{"compound": "elementary step CH3CH(CH3)O* → CH3C(CH3)O* + H* on the Al-terminated (110) surface of γ-TiAl", "method": "harmonic transition-state theory on optB88-vdW//rev-vdW-DF2", "remark": "the same calculation in rev-vdW-DF2 missed its lab check on barriers", "log10 of the forward rate constant in s⁻¹ (200 °C)": -3.6, "log10 of the forward rate constant in s⁻¹ (300 °C)": -0.8, "log10 of the forward rate constant in s⁻¹ (400 °C)": 1.1, "log10 of the backward rate constant in s⁻¹ (300 °C, per site at unit coverages)": -0.4}
{"compound": "surface reaction CCCHCO_ads → CHCC_ads + CO_ads over Ru(10-11)", "method": "harmonic transition-state theory on RPBE//rev-vdW-DF2", "log10 of the forward rate constant in s⁻¹ (200 °C)": 11.2, "log10 of the forward rate constant in s⁻¹ (300 °C)": 11.7, "log10 of the forward rate constant in s⁻¹ (400 °C)": 12.0, "log10 of the backward rate constant in s⁻¹ (300 °C, per site at unit coverages)": 2.3}
{"compound": "CCNH* → CCN* + H* on Ni/Si-terminated NiSi(111)", "method": "harmonic transition-state theory on r2SCAN+rVV10//rev-vdW-DF2", "remark": "the same calculation in rev-vdW-DF2 missed its lab check on barriers", "log10 of the forward rate constant in s⁻¹ (200 °C)": -0.5, "log10 of the forward rate constant in s⁻¹ (300 °C)": 2.0, "log10 of the forward rate constant in s⁻¹ (400 °C)": 3.7, "log10 of the backward rate constant in s⁻¹ (300 °C, per site at unit coverages)": -0.8}
{"compound": "reaction Al(CH3CH(CH2)CH3)3* → Al(CH3CH(CH2)CH3)2* + CH3CH(CH2)CH3* on Al-terminated RuAl(100)", "method": "harmonic transition-state theory on RPBE//rev-vdW-DF2", "remark": "the reactant is unbound in this method, so this means little", "log10 of the forward rate constant in s⁻¹ (200 °C)": 11.6, "log10 of the forward rate constant in s⁻¹ (300 °C)": 12.0, "log10 of the forward rate constant in s⁻¹ (400 °C)": 12.3}
{"compound": "CH2CHCH* → CH2CHC* + H* on Co/Si-terminated CoSi(100)", "method": "harmonic transition-state theory on RPBE//rev-vdW-DF2", "log10 of the forward rate constant in s⁻¹ (200 °C)": 2.9, "log10 of the forward rate constant in s⁻¹ (300 °C)": 4.7, "log10 of the forward rate constant in s⁻¹ (400 °C)": 6.0, "log10 of the backward rate constant in s⁻¹ (300 °C, per site at unit coverages)": 8.8}
{"compound": "reaction Ti(CH3CH(CH3)O)N* + H* → TiN* + CH3CH(CH3)OH* on N/Ti-terminated TiN(100)", "method": "harmonic transition-state theory on rev-vdW-DF2", "remark": "this method missed its lab check on barriers; the saddle is only one stage's, and another may be higher; DFT didn't follow the whole path", "log10 of the forward rate constant in s⁻¹ (200 °C, per site at unit coverages)": -6.7, "log10 of the forward rate constant in s⁻¹ (300 °C, per site at unit coverages)": -3.1, "log10 of the forward rate constant in s⁻¹ (400 °C, per site at unit coverages)": -0.5, "log10 of the backward rate constant in s⁻¹ (300 °C, per site at unit coverages)": 9.9}
{"compound": "reaction Al(CH3CH(CH3)O)(N(CH3)2)* → Al(CH3CH(CH3)O)* + N(CH3)2* on Al-terminated Al3Ti(110)", "method": "harmonic transition-state theory on RPBE//rev-vdW-DF2", "log10 of the forward rate constant in s⁻¹ (200 °C)": 4.5, "log10 of the forward rate constant in s⁻¹ (300 °C)": 6.2, "log10 of the forward rate constant in s⁻¹ (400 °C)": 7.4, "log10 of the backward rate constant in s⁻¹ (300 °C, per site at unit coverages)": 8.7}
{"compound": "cyclo[CH2CH2CH2CH2CH2CH2]* → cyclo[CH2CH2CH2CH2CH2CH]* + H* on Mo(110)", "method": "harmonic transition-state theory on optB88-vdW//rev-vdW-DF2", "remark": "the same calculation in rev-vdW-DF2 missed its lab check on barriers", "log10 of the forward rate constant in s⁻¹ (200 °C)": 5.6, "log10 of the forward rate constant in s⁻¹ (300 °C)": 6.8, "log10 of the forward rate constant in s⁻¹ (400 °C)": 7.6, "log10 of the backward rate constant in s⁻¹ (300 °C, per site at unit coverages)": 4.6, "log10 of the reaction probability per collision from the gas (300 °C)": -2.1}
{"compound": "reaction Mo((CH3)3CN)(N(CH3)2)2* → Mo((CH3)3CN)(N(CH3)2)* + N(CH3)2* on Si-terminated tetragonal MoSi2(112)", "method": "harmonic transition-state theory on optB88-vdW//rev-vdW-DF2", "remark": "the same calculation in rev-vdW-DF2 missed its lab check on barriers; the barrier may be too low, as DFT didn't follow the whole path", "log10 of the forward rate constant in s⁻¹ (200 °C)": 11.4, "log10 of the forward rate constant in s⁻¹ (300 °C)": 11.8, "log10 of the forward rate constant in s⁻¹ (400 °C)": 12.0, "log10 of the backward rate constant in s⁻¹ (300 °C, per site at unit coverages)": 4.3}
{"compound": "SiHOC(CH3)(CHC(CH3)(O))* → SiOC(CH3)(CHC(CH3)(O))* + H* on the Si-terminated (011) surface of MnP-type RhSi (b < a < c)", "method": "harmonic transition-state theory on r2SCAN+rVV10//rev-vdW-DF2", "remark": "the same calculation in rev-vdW-DF2 missed its lab check on barriers", "log10 of the forward rate constant in s⁻¹ (200 °C)": 3.9, "log10 of the forward rate constant in s⁻¹ (300 °C)": 5.6, "log10 of the forward rate constant in s⁻¹ (400 °C)": 6.8, "log10 of the backward rate constant in s⁻¹ (300 °C, per site at unit coverages)": 10.4}
{"compound": "the reaction CH2NH2* → CHNH2* + H* on Al/Co-terminated CoAl(110)", "method": "harmonic transition-state theory on r2SCAN+rVV10//rev-vdW-DF2", "remark": "the same calculation in rev-vdW-DF2 missed its lab check on barriers; the slab's lower magnetic state isn't used", "log10 of the forward rate constant in s⁻¹ (200 °C)": 11.6, "log10 of the forward rate constant in s⁻¹ (300 °C)": 11.9, "log10 of the forward rate constant in s⁻¹ (400 °C)": 12.2, "log10 of the backward rate constant in s⁻¹ (300 °C, per site at unit coverages)": 6.9}
{"compound": "hydrogenation of the surface acac ligand to Hacac* by N2H4*, leaving NH2NH*, on Ni(111)", "system": "Hacac: acetylacetone (enol), acac: acetylacetonate", "method": "harmonic transition-state theory on RPBE//rev-vdW-DF2", "log10 of the forward rate constant in s⁻¹ (200 °C, per site at unit coverages)": 7.5, "log10 of the forward rate constant in s⁻¹ (300 °C, per site at unit coverages)": 8.4, "log10 of the forward rate constant in s⁻¹ (400 °C, per site at unit coverages)": 8.9, "log10 of the backward rate constant in s⁻¹ (300 °C, per site at unit coverages)": 7.6}
{"compound": "SiClN(CH3)2* ⟶ SiN(CH3)2* + Cl* at the Si-terminated (011) facet of IrSi (lattice constants b < a < c)", "method": "harmonic transition-state theory on optB88-vdW//rev-vdW-DF2", "remark": "the same calculation in rev-vdW-DF2 missed its lab check on barriers", "log10 of the forward rate constant in s⁻¹ (200 °C)": 5.0, "log10 of the forward rate constant in s⁻¹ (300 °C)": 6.3, "log10 of the forward rate constant in s⁻¹ (400 °C)": 7.3, "log10 of the backward rate constant in s⁻¹ (300 °C, per site at unit coverages)": 8.9}
{"compound": "elementary step Si3H8(ads) + I(ads) → SiH3SiH2SiH2(ads) + HI(ads) on the Si-terminated (10-12) surface of NbSi2", "method": "harmonic transition-state theory on optB88-vdW//rev-vdW-DF2", "remark": "the same calculation in rev-vdW-DF2 missed its lab check on barriers; no saddle was found on the path", "log10 of the forward rate constant in s⁻¹ (200 °C, per site at unit coverages)": 1.4, "log10 of the forward rate constant in s⁻¹ (300 °C, per site at unit coverages)": 3.8, "log10 of the forward rate constant in s⁻¹ (400 °C, per site at unit coverages)": 5.6, "log10 of the backward rate constant in s⁻¹ (300 °C, per site at unit coverages)": 10.7}
{"compound": "the reaction Al(N(CH3)2)2(acac)* → Al(N(CH3)2)(acac)* + N(CH3)2* on Al/Sc-terminated Al3Sc(111)", "system": "acac: acetylacetonate", "method": "harmonic transition-state theory on optB88-vdW//rev-vdW-DF2", "remark": "the same calculation in rev-vdW-DF2 missed its lab check on barriers", "log10 of the forward rate constant in s⁻¹ (200 °C)": 3.2, "log10 of the forward rate constant in s⁻¹ (300 °C)": 5.0, "log10 of the forward rate constant in s⁻¹ (400 °C)": 6.3, "log10 of the backward rate constant in s⁻¹ (300 °C, per site at unit coverages)": 4.4, "log10 of the reaction probability per collision from the gas (300 °C)": 0.0}
{"compound": "reaction step from WCl5* and AlH3* to AlH3Cl* and WCl4* on the W(110) facet", "method": "harmonic transition-state theory on optB88-vdW//rev-vdW-DF2", "remark": "the same calculation in rev-vdW-DF2 missed its lab check on barriers; the barrier may be far too high, as the path may not begin at the reactant's lowest pose; only an estimate, as no saddle converged", "log10 of the forward rate constant in s⁻¹ (200 °C, per site at unit coverages)": -1.5, "log10 of the forward rate constant in s⁻¹ (300 °C, per site at unit coverages)": 1.0, "log10 of the forward rate constant in s⁻¹ (400 °C, per site at unit coverages)": 2.7, "log10 of the backward rate constant in s⁻¹ (300 °C, per site at unit coverages)": -6.2}
{"compound": "reaction Ni(CH3N(CH2)CH2CH(CH3)O)(dmap)* → Ni(dmap)* + CH3N(CH2)CH2CH(CH3)O* on Ni-terminated δ-Ni2Si(100) (axes b < a < c)", "system": "dmap: 1-dimethylamino-2-propoxide", "method": "harmonic transition-state theory on r2SCAN+rVV10//rev-vdW-DF2", "remark": "the same calculation in rev-vdW-DF2 missed its lab check on barriers; the saddle has no imaginary mode on a rigid slab", "log10 of the forward rate constant in s⁻¹ (200 °C)": 3.5, "log10 of the forward rate constant in s⁻¹ (300 °C)": 5.2, "log10 of the forward rate constant in s⁻¹ (400 °C)": 6.4, "log10 of the backward rate constant in s⁻¹ (300 °C, per site at unit coverages)": -1.6}
{"compound": "dissociation of adsorbed MoO2Cl into adsorbed MoOCl and O on Mo/N-terminated β-Mo2N(001)", "method": "harmonic transition-state theory on rev-vdW-DF2", "remark": "this method missed its lab check on barriers", "log10 of the forward rate constant in s⁻¹ (200 °C)": 2.8, "log10 of the forward rate constant in s⁻¹ (300 °C)": 4.6, "log10 of the forward rate constant in s⁻¹ (400 °C)": 5.8, "log10 of the backward rate constant in s⁻¹ (300 °C, per site at unit coverages)": 6.3}
{"compound": "cyclo[CH(SiH2)CHCHCHCH](ads) → cyclo[CH(SiH)CHCHCHCH](ads) + H(ads) over Si-terminated Mo3Si (110)", "method": "harmonic transition-state theory on r2SCAN+rVV10//rev-vdW-DF2", "remark": "the same calculation in rev-vdW-DF2 missed its lab check on barriers", "log10 of the forward rate constant in s⁻¹ (200 °C)": 10.7, "log10 of the forward rate constant in s⁻¹ (300 °C)": 11.5, "log10 of the forward rate constant in s⁻¹ (400 °C)": 12.0, "log10 of the backward rate constant in s⁻¹ (300 °C, per site at unit coverages)": 13.1}
{"compound": "HCOOH* → HCOO* + H* on Rh(111) precovered with 4.0 C/nm²", "system": "A = 1.01 nm²", "method": "harmonic transition-state theory on optB88-vdW//rev-vdW-DF2", "remark": "the same calculation in rev-vdW-DF2 missed its lab check on clean surfaces' barriers", "log10 of the forward rate constant in s⁻¹ (200 °C)": 7.3, "log10 of the forward rate constant in s⁻¹ (300 °C)": 8.2, "log10 of the forward rate constant in s⁻¹ (400 °C)": 8.9, "log10 of the backward rate constant in s⁻¹ (300 °C, per site at unit coverages)": 6.3}
{"compound": "elementary step cyclo[CH2CH2CH2CH2CH2CH2CH2CH]* → cyclo[CH2CH2CH2CH2CH2CH2CHCH]* + H* on the Al/Ir-terminated IrAl(110) surface", "method": "harmonic transition-state theory on RPBE//rev-vdW-DF2", "log10 of the forward rate constant in s⁻¹ (200 °C)": 8.3, "log10 of the forward rate constant in s⁻¹ (300 °C)": 9.2, "log10 of the forward rate constant in s⁻¹ (400 °C)": 9.9, "log10 of the backward rate constant in s⁻¹ (300 °C, per site at unit coverages)": 1.2}
{"compound": "CH2_ads → CH_ads + H_ads on aluminum-terminated Al3Ta(110)", "method": "harmonic transition-state theory on r2SCAN+rVV10//rev-vdW-DF2", "remark": "the same calculation in rev-vdW-DF2 missed its lab check on barriers", "log10 of the forward rate constant in s⁻¹ (200 °C)": 4.8, "log10 of the forward rate constant in s⁻¹ (300 °C)": 6.3, "log10 of the forward rate constant in s⁻¹ (400 °C)": 7.4, "log10 of the backward rate constant in s⁻¹ (300 °C, per site at unit coverages)": 11.4}
{"compound": "cleavage of hydrogen from surface-bound CH3CHNCH3, with CH3CNCH3 and H both staying adsorbed, on θ-CuAl2(001) terminated by aluminum", "method": "harmonic transition-state theory on r2SCAN+rVV10//rev-vdW-DF2", "remark": "the same calculation in rev-vdW-DF2 missed its lab check on barriers", "log10 of the forward rate constant in s⁻¹ (200 °C)": 1.9, "log10 of the forward rate constant in s⁻¹ (300 °C)": 4.0, "log10 of the forward rate constant in s⁻¹ (400 °C)": 5.4, "log10 of the backward rate constant in s⁻¹ (300 °C, per site at unit coverages)": 10.5, "log10 of the reaction probability per collision from the gas (300 °C)": 0.0}
{"compound": "the reaction Si2H6* + I* → SiH3SiH2* + HI* on Si-terminated ZrSi2(021) (axes c < a < b)", "method": "harmonic transition-state theory on RPBE//rev-vdW-DF2", "remark": "a pose with a barely broken bond is lower; the path may rise further; only an estimate, as no saddle converged", "log10 of the forward rate constant in s⁻¹ (200 °C, per site at unit coverages)": 2.8, "log10 of the forward rate constant in s⁻¹ (300 °C, per site at unit coverages)": 4.5, "log10 of the forward rate constant in s⁻¹ (400 °C, per site at unit coverages)": 5.6}